Calculated properties

| crystal | system | theory | remark | C_Q(¹⁷O) [MHz] | η_Q |
|---|---|---|---|---|---|
| InGaZnO4 (amorphous, low density, 5.24 g/cm³) | O atom (bonded to 2 In and 2 Zn; 3.03 Å from the defect) at interstitial H (charge +1; as a hydroxyl; nearest metals Zn at 2.4 Å, Zn at 2.4 Å, In at 2.7 Å, In at 2.7 Å and In at 2.7 Å) | DFT (r2SCAN) | such values missed their lab check; a learned potential made the glass | 1.65 | 0.17 |